Computed values

r²SCAN+rVV10 predicts that H2O adsorbed on graphite(0001) (molecularly adsorbed at 0.77 per nm²) has an E_ads (negative for stable adsorption) of -0.14 eV.